Computed values

## Ni(PF3)4 adsorbed on Ni/Si-terminated NiSi(010) (axes b < a < c)
rev-vdW-DF2 results
remark: the surface itself rearranges
r(Ni–P) within the adsorbate: 2.10 angstrom
r(F–P) within the adsorbate: 1.58 angstrom